DFT results

Crystal & System & Theory & Remark & Result \\
\hline
missing oxygen atom in amorphous In-Ga-Zn oxide with In, Ga and Zn in the atomic ratio 2:1:1 & averaged over samples, Fermi level at E_C, chemical potential from ½O₂ & HSE06 (relaxed in HSE06) & a learned potential made the glass; not checked against measurements & formation energy at the most stable site (charge +2) 1.89 eV; formation energy at the most stable site (charge 0) 2.34 eV \\
missing oxygen atom in the amorphous InGaZnO₄ network & N = 168 atoms, sample 4, E_F − E_CBM = 0, with respect to ½O₂ & HISS & a learned potential made the glass; not checked against measurements & formation energy at the most stable site (charge +2) 3.10 eV; formation energy at the most stable site (charge 0) 3.11 eV \\
interstitial H in amorphous In-Ga-Zn oxide (In:Ga:Zn = 4:2:3) & 168-atom sample no. 3, Fermi level at the conduction band minimum, against ½H2 & HSE06 (relaxed in HSE06) & a learned potential made the glass; not checked against measurements; includes a lasting rearrangement of the glass & formation energy at the most stable site (charge -1, as a hydroxyl beside two trapped electrons) -0.71 eV \\
a-In-Zn-O (In:Zn = 1:2) containing an H_i defect & N = 156 atoms, sample 1, E_F − E_CBM = 0, with respect to ½H₂ & HSE06 (relaxed in HSE06) & a learned potential made the glass; not checked against measurements; includes a lasting rearrangement of the glass & formation energy at the most stable site (charge -1, as a hydroxyl beside two trapped electrons) 0.60 eV \\
an O vacancy in amorphous In-Ga oxide (In:Ga = 3:1) & mean over samples, Fermi level at the conduction band minimum, against ½O2 & HISS & a learned potential made the glass; not checked against measurements & formation energy at the most stable site (charge +2) 2.15 eV; formation energy at the most stable site (charge 0) 2.64 eV \\
interstitial H in amorphous In-Ga-Zn-O with an In:Ga:Zn atomic ratio of 3:1:1 & averaged over samples, Fermi level at E_C, chemical potential from ½H₂ & DD-PBE0 & a learned potential made the glass; not checked against measurements & formation energy at the most stable site (charge +1) -1.00 eV; formation energy at the most stable site (charge -1, counting only the hydride at -1) 0.62 eV \\
interstitial H in amorphous Ga-Zn oxide (Ga:Zn = 1:1) & 162-atom sample no. 6, Fermi level at the conduction band minimum, against ½H2 & r²SCAN & a learned potential made the glass; not checked against measurements & formation energy at the most stable site (charge +1) -0.64 eV; formation energy at the most stable site (charge -1, counting only the hydride at -1) 0.61 eV \\
a-Ga-Zn-O (Ga:Zn = 2:1) containing an H_i defect & N = 168 atoms, sample 2, E_F − E_CBM = 0, with respect to ½H₂ & r²SCAN & a learned potential made the glass; not checked against measurements; includes a lasting rearrangement of the glass & formation energy at the most stable site (charge -1, as a hydroxyl beside two trapped electrons) -0.40 eV \\
O vacancy in amorphous Ga–Zn–O with a cation ratio Ga:Zn of 1:2 & N = 156 atoms, sample 5, E_F − E_CBM = 0, with respect to ½O₂ & DD-PBE0 & a learned potential made the glass; not checked against measurements & formation energy at the most stable site (charge +2) 4.36 eV; formation energy at the most stable site (charge 0) 3.06 eV \\
O vacancy in amorphous In–Zn–O with a cation ratio In:Zn of 5:1 & N = 174 atoms, sample 3, E_F − E_CBM = 0, with respect to ½O₂ & HISS & a learned potential made the glass; not checked against measurements; corrected for the glass's own relaxation & formation energy at the most stable site (charge +2) 1.87 eV; formation energy at the most stable site (charge 0) 2.50 eV \\
interstitial H in amorphous In-Ga-Zn-O with an In:Ga:Zn atomic ratio of 4:1:1 & N = 174 atoms, sample 2, E_F − E_CBM = 0, with respect to ½H₂ & HSE & a learned potential made the glass; not checked against measurements & formation energy at the most stable site (charge +1) -1.25 eV; formation energy at the most stable site (charge -1, counting only the hydride at -1) 0.81 eV \\
O vacancy in amorphous Ga–Zn–O with a cation ratio Ga:Zn of 5:1 & N = 174 atoms, sample 3, E_F − E_CBM = 0, with respect to ½O₂ & r²SCAN & a learned potential made the glass; not checked against measurements; corrected for the glass's own relaxation & formation energy at the most stable site (charge +2) 2.83 eV \\
interstitial H in amorphous In-Ga-Zn-O with an In:Ga:Zn atomic ratio of 1:1:2 & N = 162 atoms, sample 1, E_F − E_CBM = 0, with respect to ½H₂ & DD-PBE0 & a learned potential made the glass; not checked against measurements & formation energy at the most stable site (charge +1) -0.41 eV; formation energy at the most stable site (charge -1, counting only the hydride at -1) 0.20 eV \\
an O vacancy in amorphous In-Ga oxide (In:Ga = 1:2) & 180-atom sample no. 7, Fermi level at the conduction band minimum, against ½O2 & r²SCAN & a learned potential made the glass; not checked against measurements & formation energy at the most stable site (charge +2) 1.98 eV; formation energy at the most stable site (charge 0) 2.57 eV \\
interstitial H in amorphous In-Ga-Zn-O with an In:Ga:Zn atomic ratio of 1:3:6 & N = 154 atoms, sample 2, E_F − E_CBM = 0, with respect to ½H₂ & r²SCAN & a learned potential made the glass; not checked against measurements & formation energy at the most stable site (charge +1) -1.08 eV; formation energy at the most stable site (charge -1, counting only the hydride at -1) 0.63 eV; formation energy at the most stable site (charge -1, as a hydroxyl beside two trapped electrons) 0.19 eV \\
interstitial H in amorphous In-Zn oxide (In:Zn = 2:1) & 168-atom sample no. 8, Fermi level at the conduction band minimum, against ½H2 & HISS & a learned potential made the glass; not checked against measurements & formation energy at the most stable site (charge -1, counting only the hydride at -1) 0.77 eV; formation energy at the most stable site (charge -1, as a hydroxyl beside two trapped electrons) 0.29 eV \\
interstitial H in amorphous In-Ga oxide (In:Ga = 1:5) & 180-atom sample no. 3, Fermi level at the conduction band minimum, against ½H2 & HISS & a learned potential made the glass; not checked against measurements & formation energy at the most stable site (charge +1) -0.74 eV; formation energy at the most stable site (charge -1, counting only the hydride at -1) 0.36 eV \\
interstitial H in amorphous In-Ga-Zn-O with an In:Ga:Zn atomic ratio of 1:3:2 & N = 168 atoms, sample 5, E_F − E_CBM = 0, with respect to ½H₂ & HSE & a learned potential made the glass; not checked against measurements; includes a lasting rearrangement of the glass & formation energy at the most stable site (charge -1, as a hydroxyl beside two trapped electrons) 0.33 eV \\
a-In-W-O (In:W = 14:1) containing an H_i defect & N = 156 atoms, sample 1, E_F − E_CBM = 0, with respect to ½H₂ & HISS & a learned potential made the glass; not checked against measurements; includes a lasting rearrangement of the glass & formation energy at the most stable site (charge -1, as a hydroxyl beside two trapped electrons) 0.30 eV \\
missing oxygen atom in the amorphous In₂O₃ network & N = 180 atoms, sample 2, E_F − E_CBM = 0, with respect to ½O₂ & r²SCAN & a learned potential made the glass; not checked against measurements & formation energy at the most stable site (charge +2) 0.95 eV \\
H interstitial in amorphous Ga₂O₃ & N = 180 atoms, sample 8, E_F − E_CBM = 0, with respect to ½H₂ & HISS & a learned potential made the glass; not checked against measurements; includes a lasting rearrangement of the glass & formation energy at the most stable site (charge -1, as a hydroxyl beside two trapped electrons) 0.33 eV \\
interstitial H in amorphous In-Ga-Zn oxide (In:Ga:Zn = 2:1:2) & 161-atom sample no. 6, Fermi level at the conduction band minimum, against ½H2 & HSE06 (relaxed in HSE06) & a learned potential made the glass; not checked against measurements & formation energy at the most stable site (charge -1, counting only the hydride at -1) 0.92 eV; formation energy at the most stable site (charge -1, as a hydroxyl beside two trapped electrons) -0.26 eV \\
a-In-Zn-O (In:Zn = 1:1) containing an H_i defect & N = 162 atoms, sample 2, E_F − E_CBM = 0, with respect to ½H₂ & HSE & a learned potential made the glass; not checked against measurements & formation energy at the most stable site (charge +1) -1.36 eV; formation energy at the most stable site (charge -1, counting only the hydride at -1) 0.89 eV \\
interstitial H in amorphous In-Ga-Zn oxide (In:Ga:Zn = 2:2:1) & 168-atom sample no. 3, Fermi level at the conduction band minimum, against ½H2 & r²SCAN & a learned potential made the glass; not checked against measurements; includes a lasting rearrangement of the glass & formation energy at the most stable site (charge -1, as a hydroxyl beside two trapped electrons) 0.05 eV \\